Calculated properties

Q: What does r2SCAN on HSE06 geometries give for a defect pair of a B-for-Ga substitution and a P-for-N substitution (B_Ga–P_N) in wurtzite gallium nitride (P63mc) (charge +1, spin 1/2, about Cs symmetry, nucleus: Ga with 4 N at 1.95 to 2.09 Å, 3.1 Å from the atom with the most spin) (remark: this charge is never the stable one; the isotropic part lacks core polarization; in a test radical the isotropic part was over 25% off the all-electron value)?
A: The isotropic ⁶⁹Ga hyperfine coupling a is -26.3 MHz and the axial ⁶⁹Ga hyperfine coupling b (A∥ = a + 2b) is 1.59 MHz.

Task: estimate the DD-PBE0 on HSE06 geometries result for a defect pair of an Al-for-Ga substitution and a Ca-for-Ga substitution (Al_Ga–Ca_Ga) in monoclinic gallium oxide (charge 0, spin 1/2, on the Ga site with 6 O at a mean 2.00 Å and the Ga site with 6 O at a mean 2.00 Å, about C1 symmetry, nucleus: Ga with 4 O at 1.79 to 1.88 Å, 3.37 Å from the atom with the most spin) (remark: the isotropic part lacks core polarization).
Answer: isotropic ⁶⁹Ga hyperfine coupling a -6.49 MHz and axial ⁶⁹Ga hyperfine coupling b (A∥ = a + 2b) 0.48 MHz

Task: estimate the r2SCAN on HSE06 geometries result for Ga on As's site next to S on As's site in zinc-blende GaAs (F-43m) (charge +1, spin 1, about Cs symmetry, nucleus: Ga with 3 As at 2.43 to 2.47 Å and 1 Ga at 2.52 Å, 2.52 Å from the atom with the most spin, mean of 2 alike) (remark: the ground state is unsure; the isotropic part lacks core polarization; in a test radical the isotropic part was over 25% off the all-electron value).
Answer: isotropic ⁶⁹Ga hyperfine coupling a 118 MHz and axial ⁶⁹Ga hyperfine coupling b (A∥ = a + 2b) 28.7 MHz